According to phonons alone in r2SCAN, at 300 K, Zr4SiC3 (P63/mmc, #194) has a r2SCAN electron mean free path at 300 K, including any spin-orbit correction of 6.7 nm and a phonon contribution to the electrical resistivity at 300 K at the r2SCAN level, with any spin-orbit coupling (SOC) correction included of 29.62 μΩ·cm.